Computed values

Task: estimate the HSE06 with r2SCAN's spin-orbit shift result for a GaS/InSe heterobilayer.
Answer: computed lower sheet's gap 2.388 eV and computed upper sheet's gap 3.297 eV

Q: What does HSE06 with r2SCAN's spin-orbit shift give for HfS2 on MoSSe?
A: The computed lower sheet's gap is 1.938 eV and the computed upper sheet's gap is 2.007 eV.

Q: What does HSE06 with r2SCAN's spin-orbit shift give for MoTe2 on MoO3 (remark: unreliable, as it has next to no gap)?
A: The computed lower sheet's gap is 3.037 eV and the computed upper sheet's gap is 1.367 eV.

Task: estimate the HSE06 with r2SCAN's spin-orbit shift result for a PdSe₂/ZrS₂ heterobilayer.
Answer: computed lower sheet's gap 1.981 eV and computed upper sheet's gap 2.252 eV